Calculations on ordered Ta0.5Nb0.5C (C2/m, No. 12) (on the lattice of TaWC2) with r2SCAN yield a density of electronic states g(E) within roughly 0.4 eV on either side of the Fermi level of 0.318 states/eV per atom. Calculations on Ba3O9TaTi2 (P4/mmm, No. 123) with PBEsol yield a density of electronic states g(E) within roughly 0.4 eV on either side of the Fermi level of 0.194 states/eV per atom and a largest atomic spin magnetic moment of 0.094 μB. Calculations on pyrite-type PdS2 (Pa-3) with revTPSS yield a density of electronic states g(E) within roughly 0.4 eV on either side of the Fermi level of 0.575 states/eV per atom. With PBE, we obtain for Ag4Ru (P-1, No. 2) (remark: not the ground state) a density of electronic states g(E) within roughly 0.4 eV on either side of the Fermi level of 0.799 states/eV per atom and a largest atomic spin magnetic moment of 1.244 μB. With SCAN, we obtain for NbRu4Sc2Si4Ta (Pm, No. 6) (+3.38% shear strain between [001] and [100]) a density of electronic states g(E) within roughly 0.4 eV on either side of the Fermi level of 0.474 states/eV per atom. Calculations on Hf2Se8TiV (Pm, No. 6) with PBE yield a density of electronic states g(E) within roughly 0.4 eV on either side of the Fermi level of 0.365 states/eV per atom, a degree of spin polarisation around EF of 70.08 % and a largest atomic spin magnetic moment of 1.203 μB. Calculations on O8Ti3V (Cmmm, No. 65) (-1.2% biaxial strain in the (001) plane) with TPSS (remark: doubtful) yield a density of electronic states g(E) within roughly 0.4 eV on either side of the Fermi level of 0.236 states/eV per atom and a degree of spin polarisation around EF of 87.01 %. With vdW-DF-cx, we obtain for CrN3Sr3 (P63/m, No. 176) (at 5 GPa) a density of electronic states g(E) within roughly 0.4 eV on either side of the Fermi level of 0.293 states/eV per atom. Calculations on NbMo3S7Se (P3m1) (+1% biaxial strain in the (0001) plane) with GFN1-xTB (tight binding) (remark: doubtful: it relaxed to a cell whose proportions differ from the given one's by over 8%) yield a density of electronic states g(E) within roughly 0.4 eV on either side of the Fermi level of 0.262 states/eV per atom, a ΔE vs. the undeformed cell of 1.995 meV per atom and an average in-plane normal stress (+ tensile, − compressive) of 1.666 GPa. Calculations on Mn3NPd (P-4m2, No. 115) (on the lattice of Mn3AgN) with PBE yield a density of electronic states g(E) within roughly 0.4 eV on either side of the Fermi level of 0.673 states/eV per atom and a largest atomic spin magnetic moment of 3.215 μB. With PBEsol, we obtain for TaNb3N4 (C2) (C2 order with 38% unlike pairs) a density of electronic states g(E) within roughly 0.4 eV on either side of the Fermi level of 0.113 states/eV per atom and a total energy with respect to the C2 configuration with 50% unlike-atom pairs of -0.033 meV per atom. Calculations on La3N3O4Ta2 (I-4m2, No. 119) (-1.5% uniaxial strain along [110]) with r2SCAN yield a density of electronic states g(E) within roughly 0.4 eV on either side of the Fermi level of 0.254 states/eV per atom, a ΔE vs. the undeformed cell of 2.042 meV per atom and a stress along the uniaxial loading direction (positive for tension) of -3.066 GPa. Calculations on Co3Pd2Si10 (C2/m, No. 12) (on the lattice of Co3Ni2Si10) with PBEsol yield a density of electronic states g(E) within roughly 0.4 eV on either side of the Fermi level of 0.197 states/eV per atom. Calculations on ordered Zr0.25Ti0.75S2 (C222, No. 21) (-0.5% biaxial strain in the (001) plane) with PBE yield a density of electronic states g(E) within roughly 0.4 eV on either side of the Fermi level of 0.213 states/eV per atom, a ΔE vs. the undeformed cell of 0.338 meV per atom and an average in-plane normal stress (+ tensile, − compressive) of -0.357 GPa. Calculations on ZrMo2N3 (P6322) with RPBE yield a density of electronic states g(E) within roughly 0.4 eV on either side of the Fermi level of 0.405 states/eV per atom. Calculations on FeMnNi5Pt (Immm, No. 71) with PW91 yield a density of electronic states g(E) within roughly 0.4 eV on either side of the Fermi level of 0.815 states/eV per atom, a degree of spin polarisation around EF of -19.25 % and a largest atomic spin magnetic moment of 3.277 μB.